DFT results

| Crystal | Symmetry | System | Method | Result |
|---|---|---|---|---|
| SiGe | F$\bar{4}$3m, no. 216 | lattice Si atom given an initial recoil energy, bonded to 4 Ge, 144-atom cell at 0 K, kicked along [-1 -0.72 0.65], 11° from pointing at a bonded neighbour, on a line that passes 0.5 Å from the Ge atom 2.4 Å ahead, one trajectory after a recoil of 20.6 eV | r2SCAN molecular dynamics | PKA displacement at t = 3.82 fs 0.45 Å; PKA displacement at t = 4.81 fs 0.56 Å; PKA displacement at t = 8.17 fs 0.88 Å; PKA displacement at t = 11.24 fs 1.05 Å; PKA displacement at t = 16.81 fs 1.03 Å; PKA displacement at t = 26.01 fs 0.93 Å |
| silicon carbide (SiC) | F$\bar{4}$3m, no. 216 | lattice C atom given an initial recoil energy, bonded to 4 Si, 184-atom cell at 0 K, kicked along [-0.08 -1 -0.75], 33° from pointing at a bonded neighbour, on a line that passes 0.5 Å from the C atom 3.0 Å ahead, one trajectory after a recoil of 29.7 eV | r2SCAN molecular dynamics | PKA displacement at t = 24.18 fs 2.89 Å; PKA displacement at t = 36.8 fs 3.51 Å; PKA displacement at t = 54.89 fs 3.88 Å; PKA displacement at t = 82.52 fs 3.48 Å; PKA displacement at t = 121.45 fs 2.99 Å; PKA displacement at t = 181.05 fs 3.11 Å |